Simulation summary

S at the Σ5 (001) twist grain boundary in fcc Cu, one solute atom per 0.64 nm²
functional: DFT (PBEsol)
remark: only its sign in r2SCAN was checked against measurements
Rice-Wang change in the work of separation per solute atom (negative if embrittling) (solute left where the cleavage finds it): -1.36 eV

Mo (bcc) grain boundary (Σ3, twist, (110) plane) with Cl solute, solute coverage of one atom per 0.84 nm²
functional: DFT (PBEsol)
remark: only its sign in r2SCAN was checked against measurements
Rice-Wang change in the work of separation per solute atom (negative if embrittling) (solute left where the cleavage finds it): -3.92 eV